Relaxed structures from a DFT study of an N vacancy near the interface of SiO2 on GaN(1-100)

They can include metastable forms and reference structures, such as a clean host or a free molecule. Learned potentials proposed many of the starting structures, and made any amorphous part.

A periodic cell (Ga80H4N79O70Si35, charge -4, net moment 1 μB), relaxed in r2SCAN:
268
Lattice="12.7344 0 0 0 10.3688 0 -0.7418 0.9081 25.2844" pbc="T T T"
N 10.902 4.701 0.378
Ga 10.918 2.729 0.591
N 1.412 4.746 0.643
N 4.603 4.848 0.597
Ga 1.402 8.042 0.619
N 10.856 9.888 0.634
N 1.483 10.033 0.575
Ga 1.417 2.793 0.68
N 7.724 4.612 0.668
Ga 10.941 7.929 0.661
Ga 7.753 8.015 0.701
Ga 4.612 2.887 0.8
Ga 4.566 8.066 0.815
N 4.641 10.023 0.808
Ga 7.751 2.701 0.948
N 7.71 9.989 0.886
Ga 12.534 0.231 1.51
N 12.525 2.18 1.549
Ga 12.497 5.412 1.478
Ga 9.358 5.358 1.564
Ga 2.988 5.476 1.581
N 9.349 7.31 1.616
N 12.56 7.372 1.57
Ga 9.359 0.208 1.738
Ga 3.001 0.282 1.698
N 3.001 2.231 1.657
N 9.418 2.152 1.713
Ga 6.188 5.425 1.67
N 2.938 7.421 1.653
N 6.174 7.37 1.677
Ga 6.162 0.268 1.844
N 6.129 2.208 1.823
N 12.524 4.765 3.325
Ga 12.525 2.805 3.419
N 3.016 4.798 3.385
N 9.369 4.763 3.412
Ga 12.542 7.987 3.435
N 12.537 9.951 3.362
Ga 2.98 2.848 3.499
Ga 9.39 2.815 3.531
N 6.179 4.794 3.49
Ga 2.954 8.011 3.508
Ga 6.174 7.989 3.537
Ga 9.367 7.955 3.479
N 9.359 9.914 3.518
N 2.984 9.967 3.484
Ga 6.166 2.847 3.618
N 6.161 9.94 3.601
N 1.38 2.171 4.341
Ga 1.384 5.405 4.317
Ga 1.363 0.224 4.38
Ga 10.975 0.207 4.398
N 4.552 2.192 4.447
N 7.788 2.174 4.443
N 10.972 2.16 4.391
Ga 4.562 5.427 4.412
Ga 7.8 5.406 4.414
Ga 10.985 5.393 4.388
N 10.968 7.344 4.371
N 1.373 7.358 4.392
N 4.555 7.375 4.419
N 7.776 7.353 4.419
Ga 4.55 0.238 4.465
Ga 7.784 0.216 4.466
N 1.476 4.737 6.088
Ga 1.362 2.805 6.207
Ga 10.982 2.822 6.25
N 4.596 4.788 6.238
N 7.798 4.772 6.245
N 10.998 4.766 6.21
Ga 10.978 7.949 6.248
N 1.391 9.918 6.197
N 10.936 9.909 6.209
Ga 4.556 2.839 6.279
Ga 7.792 2.822 6.284
Ga 1.364 7.96 6.266
Ga 4.55 8 6.279
Ga 7.779 7.988 6.274
N 7.762 9.943 6.275
N 4.556 9.953 6.27
N -0.198 2.07 7.072
N 2.963 2.174 7.132
Ga -0.205 10.539 7.146
N 6.172 2.185 7.159
N 9.372 2.169 7.182
Ga 2.953 5.405 7.16
Ga 6.195 5.413 7.161
Ga 9.435 5.381 7.189
N -0.2 7.338 7.194
N 9.37 7.339 7.158
N 2.97 7.37 7.212
N 6.16 7.368 7.169
Ga 2.945 10.597 7.157
Ga 6.157 10.599 7.164
Ga 9.377 10.586 7.162
Ga -0.002 5.252 7.382
Ga 12.391 3.045 8.875
Ga 6.158 2.846 8.988
Ga 9.37 2.835 9.032
Ga 2.912 2.861 8.953
N 2.968 4.791 8.985
N 6.188 4.794 9.003
N 9.4 4.776 9.035
Ga 6.149 8.007 9.009
Ga 9.385 7.976 8.995
N -0.222 9.922 8.985
N 9.331 9.936 8.983
N 2.943 9.99 8.99
N 6.138 9.961 8.988
Ga -0.176 7.952 9.065
Ga 2.953 8.035 9.071
N 1.299 2.218 9.808
Ga 1.108 5.547 9.768
N 4.547 2.189 9.853
N 7.723 2.206 9.948
Ga 4.543 5.439 9.858
Ga 7.815 5.396 9.928
N 7.758 7.349 9.873
Ga 1.331 10.619 9.904
Ga 4.535 10.606 9.891
Ga 7.742 10.623 9.863
Ga 10.935 10.57 9.905
N 10.876 2.111 9.978
Ga 11.197 5.279 10.015
N 4.562 7.396 9.986
N 10.931 7.355 9.963
N 1.453 7.497 10.142
Ga 1.335 2.917 11.568
Ga 4.529 2.868 11.631
Ga 7.768 8.031 11.642
N 4.557 4.821 11.68
N 1.347 4.866 11.683
N 4.516 9.973 11.725
N 7.707 9.977 11.678
Ga 7.708 2.839 11.792
Ga 10.915 2.849 11.759
N 7.763 4.78 11.81
Ga 4.558 8.036 11.834
Ga 10.944 7.98 11.756
N 10.939 9.931 11.751
N 1.364 9.992 11.769
N 10.842 4.77 11.962
Ga 1.4 8.06 11.997
N 2.924 2.264 12.499
N -0.173 2.171 12.621
Ga 2.946 5.429 12.6
Ga 6.131 5.389 12.636
N 6.238 7.35 12.634
Ga 6.118 10.557 12.646
Ga 9.319 10.584 12.579
N 9.306 2.138 12.658
N 6.069 2.154 12.713
Ga -0.222 5.365 12.73
N 9.3 7.425 12.681
Ga -0.224 10.571 12.691
Ga 2.938 10.655 12.695
Ga 9.303 5.436 12.844
N -0.245 7.336 12.924
N 3.111 7.384 13.141
H 9.326 2.422 13.638
Si 2.887 2.898 14.13
O 2.905 4.486 14.143
Si 0.046 2.797 14.226
O 5.995 4.433 14.197
O 6.077 9.566 14.201
O 9.16 9.798 14.205
H 2.908 10.334 14.18
Si 5.745 2.86 14.294
O -0.155 4.378 14.298
Si 6.369 7.993 14.262
Si 9.212 8.2 14.26
O -0.237 9.639 14.296
Si 12.139 8.092 14.495
O 9.325 5.069 14.662
O 1.514 2.334 14.794
O 4.264 2.386 14.817
Si 3.635 7.479 14.87
O 7.82 7.649 14.931
O 5.221 7.119 15.007
O 10.597 7.776 14.97
O 11.654 1.962 15.059
O 6.683 2.18 15.405
O 3.647 8.919 15.698
O 0.157 7.405 15.764
O 2.865 6.455 15.874
Si 9.294 4.728 16.207
Si 11.345 2.332 16.581
O 10.332 3.553 16.629
O 7.858 4.147 16.662
Si 7.214 2.696 16.822
O 8.181 1.47 17.184
O -0.002 2.764 17.282
O 9.595 5.893 17.29
Si 3.89 9.175 17.281
O 10.752 1.066 17.404
Si 0.091 7.616 17.366
Si 2.784 6.441 17.49
O 0.39 9.198 17.583
O 2.805 10.32 17.679
O 6.165 2.894 18.023
O 1.241 6.626 17.954
O 3.627 7.734 17.999
O 5.286 9.645 18.002
Si 9.342 1.098 18.194
O 3.407 5.122 18.199
O 11.482 7.321 18.207
Si 1.434 10.018 18.483
Si 10.125 6.561 18.643
Si 0.402 2.537 18.819
O 9.048 10.039 18.819
O 0.812 1.002 19.067
O 1.599 3.516 19.145
O 8.944 7.529 19.173
O 9.385 2.253 19.333
O 4.086 2.793 19.414
Si 3.073 4.042 19.367
Si 5.679 2.558 19.51
Si 5.62 9.855 19.599
O 1.812 9.037 19.685
O 11.923 2.952 19.778
O 6.012 1.029 19.869
O 10.448 5.613 19.941
Si 8.559 8.924 19.859
O 6.94 9.004 20.047
Si 10.567 2.399 20.435
O 4.305 9.549 20.517
O 6.362 3.454 20.68
O 3.124 4.671 20.843
Si 2.902 8.77 20.825
O 10.878 0.911 20.942
O 3.284 7.22 20.852
O 8.156 5.338 21.121
O 5.469 5.849 21.189
O 9.416 9.114 21.234
Si 9.758 5.096 21.326
O 10.059 3.505 21.486
Si 6.678 4.806 21.517
Si 3.874 5.906 21.526
O 12.065 8.999 21.762
Si 10.718 9.919 21.807
O 2.068 9.126 22.145
O 10.363 5.785 22.682
Si 0.587 9.295 22.796
O 6.682 4.665 23.127
O 3.473 5.842 23.092
O 0.346 10.887 23.086
O 10.552 10.446 23.307
O 2.655 0.905 23.814
O 8.223 11.051 23.799
O 8.273 6.57 23.871
O 5.447 11.095 23.86
Si 9.877 6.467 24.101
O 5.648 6.813 24.061
O 0.545 8.432 24.145
Si 6.905 5.837 24.236
Si 9.751 1.041 24.298
Si 1.119 1.294 24.258
O 10.095 2.605 24.339
O 0.807 2.858 24.337
O 10.404 7.946 24.336
Si 4.064 6.647 24.366
Si 6.878 1.179 24.543
Si 4.05 1.315 24.497
O 4.095 2.912 24.522
O 3.524 8.137 24.495
H 7.046 8.724 24.472
O 6.976 2.754 24.65
H 0.693 5.996 24.963

A periodic cell (Ga80H4N79O70Si35, charge -3), relaxed in r2SCAN:
268
Lattice="12.7344 0 0 0 10.3688 0 -0.7418 0.9081 25.2844" pbc="T T T"
N 10.902 4.707 0.397
Ga 10.918 2.733 0.6
N 1.411 4.75 0.648
N 4.602 4.848 0.604
Ga 1.403 8.045 0.619
N 10.859 9.893 0.642
N 1.479 10.036 0.587
Ga 1.418 2.796 0.686
N 7.723 4.615 0.678
Ga 10.942 7.936 0.661
Ga 7.752 8.019 0.699
Ga 4.611 2.888 0.802
Ga 4.566 8.068 0.814
N 4.639 10.022 0.816
Ga 7.747 2.704 0.95
N 7.71 9.991 0.893
Ga 12.533 0.237 1.513
Ga 12.499 5.418 1.48
N 12.524 2.185 1.555
Ga 9.351 5.363 1.563
Ga 2.99 5.48 1.582
N 9.351 7.313 1.617
N 12.56 7.374 1.575
Ga 9.358 0.214 1.738
Ga 3 0.285 1.7
N 3.001 2.232 1.662
N 9.416 2.158 1.716
Ga 6.186 5.428 1.669
N 2.937 7.424 1.657
N 6.175 7.372 1.679
Ga 6.162 0.271 1.846
N 6.127 2.211 1.826
N 12.522 4.771 3.322
Ga 12.525 2.81 3.422
N 3.015 4.802 3.385
N 9.367 4.768 3.408
Ga 12.542 7.992 3.437
N 12.537 9.956 3.362
Ga 9.389 2.82 3.532
Ga 2.981 2.852 3.503
N 6.178 4.798 3.49
Ga 2.954 8.016 3.51
Ga 6.173 7.993 3.539
Ga 9.367 7.96 3.48
N 9.359 9.919 3.517
N 2.984 9.971 3.485
Ga 6.165 2.851 3.619
N 6.161 9.944 3.602
N 1.379 2.175 4.338
Ga 1.384 5.41 4.318
Ga 1.363 0.227 4.383
Ga 10.975 0.211 4.4
N 4.551 2.196 4.447
N 7.788 2.179 4.44
N 10.971 2.165 4.388
Ga 4.561 5.431 4.413
Ga 7.799 5.411 4.414
Ga 10.982 5.398 4.387
N 10.968 7.348 4.368
N 1.372 7.362 4.39
N 4.554 7.379 4.417
N 7.776 7.357 4.416
Ga 4.55 0.242 4.468
Ga 7.784 0.221 4.467
N 1.473 4.739 6.085
Ga 1.363 2.807 6.209
N 4.595 4.791 6.235
N 7.796 4.775 6.239
N 10.992 4.767 6.202
Ga 10.979 7.952 6.25
N 1.391 9.919 6.193
N 10.936 9.911 6.206
Ga 4.556 2.842 6.282
Ga 7.791 2.825 6.286
Ga 10.98 2.824 6.25
Ga 1.364 7.961 6.268
Ga 4.55 8.003 6.281
Ga 7.78 7.992 6.275
N 7.763 9.947 6.272
N 4.557 9.955 6.268
N -0.198 2.074 7.067
N 2.962 2.175 7.13
Ga -0.204 10.541 7.146
N 6.172 2.188 7.155
N 9.372 2.172 7.177
Ga 2.951 5.407 7.16
Ga 6.194 5.416 7.162
Ga 9.433 5.384 7.188
N -0.198 7.335 7.194
N 9.37 7.342 7.154
N 2.97 7.372 7.207
N 6.161 7.37 7.164
Ga 2.945 10.599 7.159
Ga 6.158 10.601 7.165
Ga 9.378 10.588 7.163
Ga -0.011 5.251 7.377
Ga 12.395 3.039 8.876
Ga 6.159 2.848 8.989
Ga 9.37 2.838 9.032
Ga 2.913 2.862 8.955
N 2.959 4.794 8.982
N 6.188 4.795 8.998
N 9.404 4.778 9.03
Ga 6.149 8.009 9.01
Ga 9.386 7.978 8.996
N -0.22 9.926 8.98
N 9.335 9.939 8.98
N 2.943 9.99 8.987
N 6.139 9.962 8.983
Ga -0.175 7.958 9.066
Ga 2.952 8.035 9.072
N 1.298 2.221 9.806
N 4.548 2.19 9.849
Ga 1.113 5.544 9.788
N 7.726 2.208 9.944
Ga 4.541 5.44 9.858
Ga 7.816 5.397 9.929
N 7.76 7.351 9.867
Ga 1.333 10.62 9.907
Ga 4.536 10.607 9.892
Ga 7.743 10.623 9.864
Ga 10.938 10.575 9.905
N 10.884 2.122 9.97
Ga 11.193 5.29 10.018
N 4.562 7.397 9.981
N 10.934 7.356 9.961
N 1.448 7.494 10.137
Ga 1.337 2.916 11.572
Ga 4.531 2.867 11.633
Ga 7.77 8.032 11.641
N 4.558 4.821 11.676
N 1.35 4.866 11.688
N 10.941 9.934 11.744
N 4.518 9.973 11.72
N 7.709 9.978 11.673
Ga 7.709 2.839 11.793
Ga 10.918 2.851 11.762
N 7.767 4.78 11.805
Ga 4.56 8.036 11.835
Ga 10.946 7.982 11.758
N 1.365 9.991 11.765
N 10.847 4.774 11.953
Ga 1.402 8.059 12.002
N 2.926 2.262 12.496
N -0.172 2.171 12.619
Ga 2.951 5.429 12.606
Ga 6.133 5.389 12.636
N 6.239 7.349 12.627
Ga 6.12 10.557 12.645
Ga 9.32 10.584 12.578
N 9.309 2.139 12.652
N 6.072 2.154 12.709
Ga -0.22 5.366 12.739
N 9.302 7.426 12.675
Ga -0.222 10.571 12.692
Ga 2.941 10.653 12.695
Ga 9.307 5.437 12.844
N -0.244 7.336 12.922
N 3.109 7.385 13.135
H 9.33 2.421 13.633
Si 2.888 2.895 14.131
O 2.905 4.482 14.143
Si 0.045 2.792 14.229
O 5.996 4.43 14.191
O 6.077 9.564 14.194
O 9.159 9.797 14.2
H 2.91 10.326 14.178
Si 5.747 2.858 14.296
O -0.156 4.374 14.297
Si 6.369 7.991 14.259
Si 9.212 8.2 14.258
O -0.234 9.638 14.292
Si 12.14 8.092 14.498
O 9.338 5.073 14.658
O 1.515 2.329 14.79
O 4.266 2.38 14.81
Si 3.634 7.481 14.873
O 7.82 7.645 14.923
O 5.22 7.115 14.995
O 10.597 7.776 14.965
O 11.654 1.956 15.058
O 6.682 2.178 15.407
O 3.653 8.92 15.698
O 0.157 7.403 15.763
O 2.864 6.456 15.871
Si 9.298 4.728 16.205
Si 11.344 2.328 16.581
O 10.33 3.549 16.621
O 7.857 4.149 16.646
Si 7.217 2.7 16.823
O 8.183 1.473 17.186
O -0.003 2.764 17.28
O 9.596 5.888 17.295
Si 3.891 9.176 17.284
O 10.752 1.063 17.405
Si 0.092 7.612 17.367
Si 2.785 6.439 17.489
O 0.393 9.193 17.582
O 2.804 10.319 17.68
O 6.175 2.905 18.03
O 1.242 6.621 17.952
O 3.626 7.733 17.998
O 5.286 9.646 18.005
Si 9.342 1.1 18.197
O 3.411 5.121 18.197
O 11.483 7.318 18.208
Si 1.433 10.016 18.483
Si 10.125 6.561 18.646
Si 0.405 2.535 18.816
O 9.048 10.043 18.827
O 0.807 0.999 19.067
O 1.607 3.509 19.14
O 8.946 7.53 19.176
O 9.39 2.256 19.336
O 4.096 2.8 19.424
Si 3.076 4.043 19.365
Si 5.688 2.561 19.515
Si 5.622 9.859 19.602
O 1.812 9.038 19.689
O 11.929 2.954 19.781
O 6.019 1.031 19.871
Si 8.558 8.924 19.862
O 10.449 5.619 19.951
O 6.939 9.004 20.053
Si 10.572 2.403 20.436
O 4.306 9.558 20.521
O 6.372 3.453 20.692
O 3.117 4.678 20.841
Si 2.904 8.778 20.828
O 3.288 7.229 20.869
O 10.88 0.917 20.955
O 8.16 5.345 21.142
O 5.47 5.847 21.201
O 9.415 9.115 21.241
Si 9.762 5.095 21.332
O 10.064 3.506 21.492
Si 6.681 4.807 21.523
Si 3.873 5.906 21.526
O 12.063 8.999 21.772
Si 10.716 9.922 21.809
O 2.068 9.136 22.151
O 10.363 5.777 22.701
Si 0.587 9.297 22.797
O 6.684 4.673 23.139
O 3.477 5.836 23.099
O 0.339 10.888 23.099
O 10.551 10.443 23.316
O 2.649 0.904 23.83
O 8.225 11.056 23.81
O 8.276 6.581 23.899
O 5.446 11.093 23.872
Si 9.88 6.469 24.108
O 5.649 6.824 24.081
Si 6.905 5.845 24.241
O 0.548 8.436 24.152
Si 9.755 1.045 24.299
Si 1.114 1.296 24.264
O 10.099 2.61 24.353
O 0.803 2.86 24.35
Si 4.063 6.646 24.366
O 10.418 7.943 24.351
Si 6.877 1.182 24.546
Si 4.048 1.314 24.502
O 4.093 2.911 24.53
O 3.516 8.133 24.504
H 7.054 8.731 24.471
O 6.973 2.756 24.656
H 0.694 5.995 24.967

A periodic cell (Ga80H4N79O70Si35, charge -3), relaxed in r2SCAN:
268
Lattice="12.7344 0 0 0 10.3688 0 -0.7418 0.9081 25.2844" pbc="T T T"
N 10.914 4.724 0.386
Ga 10.925 2.753 0.598
N 4.607 4.868 0.61
Ga 1.409 8.068 0.614
N 10.864 9.911 0.635
N 1.487 10.058 0.58
Ga 1.422 2.819 0.686
N 7.74 4.634 0.682
N 1.418 4.772 0.652
Ga 7.763 8.036 0.698
Ga 10.95 7.953 0.654
Ga 4.617 2.908 0.809
Ga 4.573 8.086 0.805
N 4.644 10.043 0.812
N 7.719 10.008 0.893
Ga 7.761 2.724 0.961
Ga 12.539 0.259 1.507
Ga 12.502 5.442 1.481
N 12.531 2.209 1.565
Ga 9.374 5.38 1.572
Ga 2.994 5.501 1.585
N 9.361 7.332 1.619
N 12.568 7.399 1.573
Ga 9.368 0.231 1.74
Ga 3.005 0.307 1.697
N 9.431 2.177 1.732
N 3.002 2.257 1.673
Ga 6.2 5.447 1.663
N 2.945 7.446 1.654
N 6.182 7.392 1.673
Ga 6.169 0.287 1.843
N 6.134 2.227 1.829
N 12.532 4.803 3.342
Ga 12.529 2.844 3.427
N 3.016 4.827 3.4
N 9.396 4.79 3.439
Ga 12.549 8.024 3.428
N 12.543 9.988 3.368
Ga 9.402 2.84 3.546
Ga 2.98 2.875 3.51
N 6.191 4.813 3.486
Ga 2.965 8.043 3.499
Ga 6.184 8.011 3.528
Ga 9.376 7.979 3.475
N 9.372 9.939 3.528
N 2.983 9.999 3.492
Ga 6.172 2.866 3.617
N 6.167 9.96 3.604
Ga 1.391 5.446 4.319
Ga 10.982 0.246 4.4
Ga 1.365 0.271 4.378
N 1.373 2.22 4.379
N 4.555 2.213 4.449
N 7.794 2.191 4.448
N 10.987 2.203 4.433
Ga 7.807 5.427 4.406
Ga 11.004 5.427 4.414
Ga 4.58 5.453 4.395
N 1.382 7.401 4.395
N 4.563 7.399 4.413
N 7.784 7.373 4.417
N 10.979 7.38 4.382
Ga 7.789 0.234 4.464
Ga 4.556 0.26 4.461
N 1.459 4.793 6.119
Ga 1.358 2.857 6.237
N 4.612 4.8 6.221
N 7.809 4.781 6.238
Ga 1.39 8.046 6.241
Ga 10.974 8.016 6.234
N 1.374 10.003 6.215
N 10.958 9.976 6.229
Ga 7.788 2.829 6.282
Ga 4.564 2.851 6.274
Ga 10.974 2.863 6.282
N 11.056 4.814 6.29
Ga 4.565 8.021 6.266
Ga 7.782 8.002 6.267
N 4.556 9.972 6.271
N 7.766 9.954 6.278
N 2.961 2.201 7.137
Ga 2.998 5.432 7.12
Ga -0.207 0.266 7.185
N -0.21 2.23 7.223
N 6.171 2.191 7.165
N 9.366 2.175 7.196
Ga 6.205 5.419 7.153
Ga 9.421 5.398 7.177
N -0.183 7.443 7.166
N 2.974 7.395 7.194
N 6.167 7.371 7.165
N 9.384 7.351 7.151
Ga 2.954 10.625 7.159
Ga 6.16 10.604 7.165
Ga 9.372 10.588 7.172
Ga 0.018 5.47 7.311
N 3.011 4.781 8.946
Ga 2.921 2.844 8.955
Ga 6.142 2.83 8.993
Ga 9.306 2.791 9.041
N 9.329 4.737 9.014
N 6.179 4.78 8.995
Ga 9.398 7.932 8.993
Ga -0.173 7.99 9.042
Ga 6.151 8.001 9.003
N -0.232 9.944 9.002
N 6.131 9.95 8.988
N 9.33 9.894 8.993
N 2.937 9.988 8.992
Ga 12.328 2.972 9.083
Ga 2.958 8.038 9.052
Ga 1.271 5.499 9.636
N 1.295 2.207 9.823
N 4.534 2.174 9.86
Ga 11.04 5.145 9.94
Ga 4.562 5.435 9.859
Ga 7.774 5.377 9.942
N 10.989 7.225 9.933
N 7.764 7.326 9.87
Ga 10.908 10.532 9.923
Ga 1.337 10.603 9.917
Ga 4.534 10.589 9.901
Ga 7.73 10.587 9.874
N 10.807 2.065 10.023
N 7.693 2.172 9.97
N 4.555 7.387 9.979
N 1.424 7.436 10.084
Ga 4.517 2.841 11.643
Ga 1.324 2.891 11.584
N 1.298 4.851 11.57
Ga 7.759 8.004 11.642
N 4.54 4.796 11.671
Ga 10.95 7.91 11.736
N 7.695 9.947 11.686
N 10.926 9.865 11.743
N 4.509 9.954 11.731
Ga 7.681 2.801 11.818
Ga 10.878 2.794 11.81
N 7.749 4.745 11.816
Ga 4.551 8.016 11.834
N 1.363 9.942 11.758
N 10.838 4.733 11.887
Ga 1.398 8.008 11.976
N 2.903 2.235 12.498
Ga 2.912 5.42 12.545
N -0.193 2.118 12.615
Ga 6.112 5.365 12.645
N 6.23 7.322 12.624
Ga 9.308 10.533 12.589
N 6.045 2.127 12.737
N 9.279 2.093 12.694
Ga -0.236 5.335 12.69
N 9.302 7.384 12.659
Ga -0.231 10.512 12.681
Ga 6.108 10.529 12.665
Ga 2.929 10.621 12.703
Ga 9.3 5.404 12.822
N -0.248 7.29 12.904
N 3.093 7.356 13.122
H 9.289 2.356 13.68
Si 2.845 2.887 14.122
O 2.8 4.474 14.076
Si 0.017 2.755 14.221
O -0.184 4.339 14.237
O 5.969 4.413 14.201
O 6.082 9.529 14.21
O 9.159 9.743 14.209
H 2.891 10.316 14.19
Si 5.712 2.844 14.318
Si 6.364 7.955 14.259
Si 9.213 8.147 14.252
O -0.242 9.59 14.281
Si 12.141 8.042 14.487
O 9.394 5.029 14.626
O 1.483 2.306 14.79
O 4.217 2.409 14.826
Si 3.622 7.443 14.869
O 7.819 7.587 14.908
O 5.21 7.079 14.986
O 10.6 7.717 14.952
O 11.624 1.941 15.062
O 6.618 2.153 15.442
O 0.165 7.36 15.748
O 3.642 8.884 15.689
O 2.868 6.408 15.867
Si 9.316 4.714 16.183
Si 11.348 2.316 16.594
O 10.355 3.556 16.64
O 7.865 4.132 16.575
Si 7.218 2.697 16.825
O 8.201 1.478 17.161
O 0.016 2.735 17.271
O 9.572 5.887 17.27
Si 3.889 9.148 17.276
O 10.754 1.056 17.419
Si 0.097 7.579 17.354
Si 2.788 6.406 17.488
O 0.398 9.16 17.562
O 2.801 10.291 17.668
O 1.244 6.588 17.943
O 3.629 7.703 17.987
O 5.285 9.622 17.99
O 6.224 2.936 18.063
Si 9.337 1.101 18.2
O 3.413 5.091 18.196
O 11.481 7.288 18.179
Si 1.43 9.983 18.474
Si 10.116 6.55 18.626
Si 0.413 2.504 18.813
O 9.023 10.049 18.825
O 0.797 0.962 19.057
O 1.627 3.46 19.142
O 8.951 7.534 19.156
O 9.383 2.266 19.328
O 4.124 2.794 19.437
Si 3.086 4.021 19.376
Si 5.715 2.555 19.534
Si 5.623 9.844 19.588
O 1.814 9 19.672
O 6.038 1.014 19.845
O 11.931 2.941 19.761
O 10.439 5.608 19.928
Si 8.554 8.918 19.859
O 6.934 8.982 20.046
Si 10.571 2.405 20.427
O 4.3 9.56 20.5
O 6.391 3.423 20.728
O 3.106 4.676 20.841
Si 2.905 8.772 20.823
O 10.868 0.914 20.933
O 3.303 7.228 20.881
O 8.161 5.34 21.131
O 5.469 5.82 21.193
O 9.416 9.11 21.233
Si 9.763 5.099 21.325
O 10.076 3.511 21.484
Si 6.689 4.797 21.535
Si 3.875 5.897 21.533
O 12.066 9.015 21.766
Si 10.713 9.927 21.805
O 2.068 9.158 22.134
O 10.365 5.795 22.682
Si 0.59 9.319 22.792
O 6.698 4.682 23.148
O 3.485 5.833 23.104
O 0.345 10.911 23.091
O 10.55 10.464 23.304
O 2.658 0.928 23.819
O 8.228 11.077 23.803
O 8.283 6.598 23.885
O 5.453 11.12 23.869
Si 9.888 6.485 24.098
O 5.655 6.829 24.078
O 0.557 8.457 24.145
Si 6.918 5.859 24.245
Si 9.758 1.064 24.295
Si 1.122 1.318 24.258
O 10.106 2.629 24.349
O 0.81 2.882 24.348
O 10.424 7.962 24.338
Si 4.069 6.656 24.368
Si 6.884 1.203 24.549
Si 4.053 1.338 24.5
O 4.096 2.935 24.532
O 3.523 8.145 24.495
H 7.059 8.745 24.47
O 6.987 2.776 24.667
H 0.698 6.022 24.972
